Calculated properties

formula; system; method; remark; result
monoclinic ZrO₂; tellurium incorporated on the oxygen sublattice, charge +2, on the O site with 3 Zr at 2.05 to 2.16 Å, atom: Te with 3 O at 2.17 to 2.64 Å and 7 Zr at 2.63 to 3.62 Å, part of the defect; PBEsol ΔSCF on r²SCAN geometries; such values missed their lab check, which had only other elements; Te 3d core-level binding energy shift relative to substitutional Te on the O site in charge state 0 2.18 eV
uncovered (101̄0) surface of hexagonal wurtzite-type ZnO; ordered monolayer of the alcohol C12H26O (R-OH → RO* + H*, R = dodecyl, H* on a surface anion), packing density 4.47 molecules/nm², 3 per supercell; optB88-vdW on rev-vdW-DF2 geometries; "this kind of calculation missed its lab check; such changes were mostly too negative; protons moved, so the layer isn't quite the equation's product"; work function shift ΔΦ on coating (vacuum-level step, excluding band bending) -0.95 eV